Within DD-r2SCANH, CuAg3Si2Se6 (P1) (pressurized to 1.5 GPa) is found to have a calculated band gap of 1.8 eV.